| compound | symmetry | system | functional | remark | result |
|---|---|---|---|---|---|
| diamond cubic silicon | #227 | bismuth–vacancy pair (E center) (VSi–BiSi), total magnetic moment 1 μB for q = 0 and 2 μB for q = -1 | DD-r2SCAN | the spin is unsure; may be a broken-symmetry spin state; such values missed their lab check | emission width at 0 K (electron capture at charge 0) 0.09 eV; emission width at 0 K (hole capture at charge -1) 0.10 eV |
| β-silicon nitride | - | oxygen interstitial neighboring a hydrogen interstitial (O$_\text{i}$–H$_\text{i}$), net spin moment: 1 μB for charge 0, 0 μB for charge -1, metastable defect configuration for charge -1 | DD-r2SCAN | one charge is never the lowest (negative U); such values missed their lab check | emission width at 0 K (electron capture at charge 0) 0.50 eV |
| beta-Ga2O3 | C2/m | vacancy of O next to a vacancy of O, on the O site with 3 Ga neighbours at a mean 1.91 Å and the O site with 3 Ga neighbours at a mean 1.87 Å, net spin 0 μB at charge +2 and 1 μB at charge +1 | DD-r2SCAN | one charge is never the lowest (negative U); the host also self-traps holes; such values missed their lab check | emission width at 0 K (hole capture at charge +1) 0.48 eV |
| monoclinic zirconium dioxide | - | tellurium substituting for oxygen (TeO), O site, CN = 4 (Zr), d$_{avg}$ = 2.21 Å, M = 1 μB (q = +5), 0 μB (q = +4), metastable at q = +5 | DD-r2SCAN | it has rearranged away from the named sites; one charge is never the lowest (negative U); an unsure charge correction; such values missed their lab check | emission width at 0 K (electron capture at charge +5) 0.52 eV |